Calculated properties

Crystal, Symmetry, System, Theory, Result
orthorhombic lithium bismuth antimonide (Li9BiSb2), "Immm, No. 71", +0.75% biaxial strain parallel to (001), r²SCAN, "harmonic mean of the directional hole effective masses 0.283 m_e; strain-induced change in total energy 0.551 meV/atom; average in-plane normal stress (+ tensile, − compressive) 0.645 GPa"
AlW8, I4/mmm, -, GGA-PBEsol, "near-Fermi-level density of states (DOS, window half-width ≈ 0.2 eV) 0.532 states/eV per atom"
monoclinic rhodium rhenium arsenide (Rh3ReAs4), "Pm, No. 6", -, r²SCAN, Debye characteristic temperature from elastic data 339.5 K
tetragonal Nb5MnPt4 intermetallic, "P4/mmm, No. 123", -, LDA, theoretical band gap 0.00 eV